{"compound": "MnCoGe2", "space_group": "P6/mmm", "method": "r2SCAN meta-GGA", "net magnetic moment μ [Bohr magnetons per atom]": 0.00}
{"compound": "BiGeSe₄", "space_group": "P2₁/c", "method": "r2SCAN+rVV10", "crystallographic density D_x [g/cm³]": 5.66, "energy relative to competing phases [meV/atom]": 65, "E_coh [eV per atom]": 3.17}
{"compound": "Fr₄HgSb₂", "space_group": "R3̄m", "system": "(101̄7) face", "method": "r2SCAN+rVV10", "surface formation energy [J/m2]": 0.23}
{"compound": "MnP₄Si₂", "space_group": "Cm", "method": "DFT (PBEsol)", "atomic volume [Å³/atom]": 15.3}
{"compound": "CaNb₂O₄", "space_group": "Pbcm", "method": "HSE06 hybrid DFT", "calculated E_g^dir [eV]": 2.36}
{"compound": "AlMgMn₂", "space_group": "Fm3̄m", "method": "r2SCAN meta-GGA", "atomic volume [Å³/atom]": 15.6}
{"compound": "GeLi₂O₃", "space_group": "Cmc2₁", "method": "r2SCANh", "ΔE_f [eV per atom]": -2.14}
{"compound": "LaCu3O6", "space_group": "P21/c", "method": "r2SCAN meta-GGA", "ΔE_f [eV per atom]": -1.44}
{"compound": "GeTi₅", "space_group": "P2₁/m", "method": "r2SCAN meta-GGA", "atomic volume [Å³/atom]": 16.5}
{"compound": "Ba₂CoCuN₂", "space_group": "P2₁/c", "method": "r2SCAN meta-GGA", "ΔE_f [eV per atom]": -0.52}
{"compound": "YAl3O6", "space_group": "Pc", "method": "r2SCAN meta-GGA", "ΔE_f [eV per atom]": -3.31}
{"compound": "Sc2Rh5AlB2", "space_group": "P4/mbm", "method": "r2SCAN meta-GGA", "calculated bandgap [eV]": 0.00}
{"compound": "FeInMoO₆", "space_group": "P2₁", "method": "r2SCAN+U", "crystallographic density D_x [g/cm³]": 5.17, "energy relative to competing phases [meV/atom]": 81}
{"compound": "Mn2CrO6", "space_group": "P42/mnm", "method": "r2SCAN+U", "ΔE_f [eV per atom]": -1.90}
{"compound": "Gd₄O₅", "space_group": "P3̄m1", "method": "r2SCAN meta-GGA", "remark": "the magnetic order is undecided", "net magnetic moment μ [Bohr magnetons per atom]": 0.00}
{"compound": "BeCN₂", "space_group": "I4̄2d", "method": "r2SCAN+rVV10", "net magnetic moment μ [Bohr magnetons per atom]": 0.00}
{"compound": "Cu₂O₅Ru₂", "space_group": "P1", "method": "r2SCAN meta-GGA", "largest local moment [μB]": 0.88, "saturation magnetisation μ_0M_s [T]": 0.01, "absolute DOS spin polarization at E_F [%]": 8}
{"compound": "B₆Ba", "space_group": "Pm3̄m", "system": "(211) face", "method": "r2SCAN meta-GGA", "surface formation energy [J/m2]": 2.22}
{"compound": "VBSeS3", "space_group": "C2/m", "method": "r2SCAN+rVV10", "atomic volume [Å³/atom]": 17.6}
{"compound": "GdCuCr4S8", "space_group": "F-43m", "method": "r2SCAN meta-GGA", "crystallographic density D_x [g/cm³]": 4.22, "energy relative to competing phases [meV/atom]": 66, "E_coh [eV per atom]": 4.39}
{"compound": "Ge₂MnPd", "space_group": "C2/m", "method": "r2SCAN meta-GGA", "crystallographic density D_x [g/cm³]": 7.84, "E_coh [eV per atom]": 3.97, "density of states at the Fermi level [per eV per atom]": 0.305}
{"compound": "rocksalt-derived Mg₂N₃Nb", "space_group": "C2/m", "method": "r2SCAN meta-GGA", "net magnetic moment μ [Bohr magnetons per atom]": 0.00}
{"compound": "AlMn₂Mo", "space_group": "Fm3̄m", "method": "r2SCAN meta-GGA", "atomic volume [Å³/atom]": 14.5}
{"compound": "AlLiN₄W₂", "space_group": "P3̄m1", "method": "r2SCAN meta-GGA", "crystallographic density D_x [g/cm³]": 10.25, "energy relative to competing phases [meV/atom]": 126, "E_coh [eV per atom]": 5.95}
{"compound": "Pb5Ti6SnO18", "space_group": "P4mm", "method": "HSE06 hybrid DFT", "calculated bandgap [eV]": 2.11}
{"compound": "Fe₆MoTi₂", "space_group": "P3̄m1", "system": "(011̄3) face", "method": "r2SCAN meta-GGA", "surface formation energy [J/m2]": 2.42}
{"compound": "CsCuTe3", "space_group": "C2/c", "system": "(001) surface", "method": "r2SCAN+rVV10", "surface formation energy [J/m2]": 0.27}
{"compound": "Fe₅LaP₃", "space_group": "Cmcm", "system": "(041) face", "method": "r2SCAN meta-GGA", "surface formation energy [J/m2]": 1.47}
{"compound": "pyrite-type MgTe₂", "system": "(100) face", "method": "r2SCAN meta-GGA", "surface formation energy [J/m2]": 0.28}
{"compound": "GaLi₂Mn", "space_group": "F4̄3m", "method": "r2SCAN meta-GGA", "largest local moment [μB]": 4.07, "saturation magnetisation μ_0M_s [T]": 0.78, "absolute DOS spin polarization at E_F [%]": 88, "energetic preference for ferromagnetism over the lowest-lying alternative ordering [meV per magnetic atom]": 50.6}
{"compound": "Zn3MoO6", "space_group": "P1", "method": "the learned potential PET-MAD, at its own relaxed structure and not DFT's", "equilibrium volume predicted by a machine-learned interatomic potential [Å³/atom]": 13.16, "MLIP formation energy (MLIP-relaxed structures) [eV per atom]": -1.751, "ML-potential decomposition energy (negative if stable, all structures relaxed with the same potential) [meV/atom]": 106}
{"compound": "InLaN₅Sc₃", "space_group": "C2/m", "method": "r2SCAN meta-GGA", "ΔE_f [eV per atom]": -1.58}